Simulation summary

| Crystal | Symmetry | Case | Method | Remark | (+3/+2) transition level above the bulk valence band maximum for the defect at the dislocation core [eV] | (+2/+1) transition level above the bulk valence band maximum for the defect at the dislocation core [eV] | (+1/-1) transition level above the bulk valence band maximum for the defect at the dislocation core [eV] |
|---|---|---|---|---|---|---|---|
| GaAs | F-43m | O on As's site at the As core of the Frank partial of vacancy type, Burgers vector 1/3⟨111⟩, line along ⟨110⟩, fault plane (111), lowest core structure found, one defect per 16.0 Å of line | HSE06 on r2SCAN geometries | not checked against measurements; includes the potential of a charged line, which depends on the cell | 0.38 | 0.45 | 0.90 |